Computed values

1. silicon (100) surface in the 2×1 reconstruction with one hydrogen atom bonded to each dimer atom, Ir atom (in C10H14IrO4; bonded to 4 O, and to Si of the surface) of the adsorbed product of the step Si-H* + Ir(acac)3 → Si-Ir(acac)2* + Hacac, at a coverage of 0.85/nm²: r2SCAN ΔSCF on r2SCAN+rVV10 geometries (remark: not checked against measurements; the product may have lower forms; less sure for a transition metal in a compound) core-level Ir 4f7/2 binding-energy shift (relative to Ir bonded to 6 O in gaseous Ir(acac)3) -0.99 eV, initial-state part of the Ir 4f7/2 shift (relative to Ir bonded to 6 O in gaseous Ir(acac)3) 0.51 eV, final-state (screening) part of the Ir 4f7/2 shift (relative to Ir bonded to 6 O in gaseous Ir(acac)3) -1.50 eV